{"compound": "SnGe2N4", "space_group": "R3m", "method": "GGA-PBE", "CBM effective mass [m_0]": 0.15}
{"compound": "SnSe", "space_group": "Cmcm", "system": "-0.5% uniaxial deformation along [100]", "method": "rVV10", "remark": "doubtful", "CBM effective mass [m_0]": 0.22}
{"compound": "Ba2TiSnO6", "space_group": "Pmm2", "method": "optB86b-vdW", "CBM effective mass [m_0]": 0.36}
{"compound": "RbAu3S2", "space_group": "C2/m", "method": "GGA-PBE", "CBM effective mass [m_0]": 0.37}
{"compound": "PbMg2SeTe2", "space_group": "Imm2", "method": "PW91", "remark": "doubtful", "CBM effective mass [m_0]": 0.35}
{"compound": "half-Heusler TiPtGe", "space_group": "F-43m", "method": "GLLB-SC", "CBM effective mass [m_0]": 0.55}
{"compound": "Pb2SeS", "space_group": "P-4m2", "method": "GGA-PBEsol", "remark": "doubtful: the gap is so narrow that the bands may be inverted", "CBM effective mass [m_0]": 0.44}
{"compound": "Sr3Zr2SnO9", "space_group": "P4/mmm", "system": "at 4 GPa", "method": "GGA-PBE", "CBM effective mass [m_0]": 0.43}